Simulation summary

HfO2 (hafnium dioxide) (space group Pca2_1) (polar orthorhombic phase (b < c < a), resolved shear on (110) in [001], other stresses zero) was studied in PBEsol, where its true stress in shear at 1.4% strain equals 1.32 GPa, its true stress in shear at 3.5% strain equals 3.26 GPa, its true stress in shear at 5.2% strain equals 4.79 GPa, its true stress in shear at 6.1% strain equals 5.51 GPa, its true stress in shear at 7% strain equals 6.19 GPa and its true stress in shear at 8.8% strain equals 7.28 GPa.
Within optB88-vdW//rev-vdW-DF2, adsorbed NH3 on Rh(211) (cyclopentadienyl precoverage 1.7 nm⁻²) (1.78 nm² of surface per periodic cell) (remark: the same calculation in rev-vdW-DF2 missed its lab check on clean surfaces; the search may have missed a lower arrangement of the layer; the clean surface's cell may differ in width) is found to have an E_ads − E_ads(clean surface), positive if weaker of 0.20 eV.
Within HSE06 on r2SCAN geometries, an O atom (bonded to 3 In and 1 Zn at 2.08 to 2.43 Å) in amorphous In-Ga-Zn oxide (In:Ga:Zn = 4:1:1) (defect-free, quenched sample 7) (remark: such values missed their lab check; a learned potential made the glass) is found to have a ¹⁷O C_Q of -4.11 MHz.
A Si atom (in C3H9O4Si; bonded to 2 O and C, and to O of the surface) of the adsorbed product of the step O-SiMe2(OMe)* + O3 → O-SiMe(OMe)(OOOMe)* (earlier: SiMe2(OMe)2 binds at O-H and loses OMe as MeOH) on (101) surface of α-cristobalite SiO2 with a single-silanol density of 4.9 nm⁻² (θ = 0.61 nm⁻²) was studied in r2SCAN+rVV10 (remark: the product may have lower forms), where its shortest Si–O bond length equals 1.64 angstrom, its max. Si-O bond distance equals 1.68 angstrom, its d_Si-C equals 1.84 angstrom, its adsorbate–surface Si–O bond length equals 1.60 angstrom and its z − z(top heavy atom of the adsorbate-free surface) equals 1.6 angstrom.
Within HSE06 on r2SCAN geometries, an O atom (bonded to 3 Ga at 1.84 to 1.98 Å) in gallium zinc oxide (amorphous, 1 Ga per 1 Zn) (non-defective cell, melt-quench realization 4) (remark: such values missed their lab check; a learned potential made the glass) is found to have a ¹⁷O C_Q of 5.29 MHz.
Within HSE06, interstitial H near the interface of SiO2 on Ge(001) (5.6 Å into the amorphous SiO2 from interface 2, bonded to 1 O at charge +1, bonded to 1 Si at charge -1, Fermi level at the VBM of Ge, against H2 molecules) (remark: one site in one model; its depth differs with its charge; not checked against measurements) is found to have an E_form(q = +1) of 0.44 eV.
SiF4 adsorbed on bare Cu(100) (coverage 0.99 per nm², intact) was studied in vdW-DF2 (remark: the same calculation in r2SCAN+rVV10 missed its lab check), where its adsorption energy (negative if bound) equals -0.21 eV.
Within r2SCAN+rVV10, WSe2 (tungsten(IV) selenide) (space group P6_3/mmc) (2H phase, sheared along [2-1-10] on (0001), remaining stresses zero) is found to have a d(W–Se) of the most stretched bond at shear strain γ = 7.9% of 2.533 angstrom, a d(W–Se) of the most stretched bond at shear strain γ = 8.8% of 2.533 angstrom and a d(W–Se) of the most stretched bond at shear strain γ = 10.5% of 2.533 angstrom.